Computed values

compound, symmetry, case, theory, result
delta-tungsten mononitride, P-6m2, +2.25% [0001]/[1-100] shear strain, PBEsol, density of states within about 0.2 eV of the Fermi energy 0.504 states/eV per atom; Fermi-surface average of vF 7.102 10⁵ m/s; E_strain 1.968 meV atom⁻¹; shear stress σs 2.743 GPa
Al2CdZr, P4/mmm, in the ZrGaAl2 lattice, PBEsol, density of states within about 0.2 eV of the Fermi energy 0.253 states/eV per atom; Fermi-surface average of vF 8.034 10⁵ m/s; modulus of rigidity (Hill average) 86.89 GPa; isotropic Young's modulus in the Voigt–Reuss–Hill (VRH) scheme 216.8 GPa; c11 253.8 GPa; c12 123.0 GPa
CuSi, Immm, -, PBEsol, density of states within about 0.2 eV of the Fermi energy 0.258 states/eV per atom; Fermi-surface average of vF 8.453 10⁵ m/s
AlGa2N2P, P3m1, -, PBEsol+D3(BJ), density of states within about 0.2 eV of the Fermi energy 0.084 states/eV per atom